Compound	Space group	System	Method	Remark	Surface energy [J/m²]	experiment
rock salt scandium antimonide	Fm3̄m	(110) facet, d_slab = 10.2 Å	PET-OMat-S (machine-learned potential)	-	1.0	-
ε-tantalum nitride	P6̄2m	(101̄0) facet, d_slab = 7.5 Å	AM05	doubtful: it includes the strain energy of another functional's geometry	3.1	-
HfZr₅N₆	C2/m	(010) facet, d_slab = 14.5 Å	r2SCAN	doubtful: it includes the strain energy of another functional's geometry	2.8	-
hcp Cu	P63/mmc	(0001) surface, 16.6 Å film	LDA	-	2.2	Cu (Fm-3m): mean surface energy = 1.67 J/m²
Si₂CGe	R3m	(112̄0) facet, d_slab = 5.0 Å	PBE+D3(BJ)	doubtful: it includes the strain energy of another functional's geometry	0.9	-
B2 TiZn	-	(110) facet, d_slab = 6.6 Å	MACE-MPA-0 (machine-learned potential)	-	1.7	-
face-centered cubic indium	-	(111) facet, d_slab = 10.7 Å	r2SCAN+D4	-	0.4	In (phase not stated): mean surface energy = 0.674 J/m² (high temperature, printed temperature unit doubtful)
Ge₂STe	Cm	(010) facet, d_slab = 12.1 Å	revPBE	doubtful: it includes the strain energy of another functional's geometry	0.2	-
MgSiN2	P3m1	(11-20) surface, 7.7 Å film	PET-OMAD-S (machine-learned potential)	-	1.0	-
L10 NiFe	P4/mmm	(110) facet, d_slab = 7.0 Å	MACE-MPA-0 (machine-learned potential)	-	2.6	-
BaTlSiH	P3m1	(112̄0) facet, d_slab = 4.5 Å	PET-MAD-S 1.6 (machine-learned potential)	-	0.7	-
Sc₃Ga₂N₅	C2/m	(001) facet, d_slab = 14.8 Å	PET-OMat-S (machine-learned potential)	-	1.7	-
YAgSi	P6̄2m	(101̄0) facet, d_slab = 12.0 Å	PBEsol	-	1.7	-
GaAlP₂	P3m1	(112̄0) facet, d_slab = 7.8 Å	SCAN	doubtful: it includes the strain energy of another functional's geometry	0.9	-
CsKO	F4̄3m	(110) facet, d_slab = 7.0 Å	LDA	-	0.3	-
CoNiAl₂	P4/mmm	(110) facet, d_slab = 8.0 Å	PBEsol	-	2.0	-
B2 nickel monoaluminide	Pm3̄m	(110) facet, d_slab = 16.4 Å	PBEsol	doubtful: it includes the strain energy of another functional's geometry	1.9	-
GaAlAsSb	P3m1	(112̄0) facet, d_slab = 6.2 Å	LDA	-	0.7	-
NiMn	R3̄m	(101̄0) facet, d_slab = 7.7 Å	RPBE	doubtful: it includes the strain energy of another functional's geometry	2.4	-
HgZnS2	P3m1	(11-20) surface, 3.9 Å film	PET-OMat-S (machine-learned potential)	-	0.1	-
iron (Fe)	Fm3̄m	(111) facet, d_slab = 13.8 Å	PW91	doubtful: it includes the strain energy of another functional's geometry	2.7	Fe (α (bcc), Im-3m): mean surface energy = 2.2 J/m²
Cd₂ZnSTe₂	P3m1	(112̄0) facet, d_slab = 8.6 Å	LDA	doubtful: it includes the strain energy of another functional's geometry	0.4	-
FeB-type zirconium monogermanide	-	(100) facet, d_slab = 14.2 Å	PBE	-	2.0	-
Mg5CdO6	C2/m	(100) surface, 13.9 Å film	PBE	-	2.2	-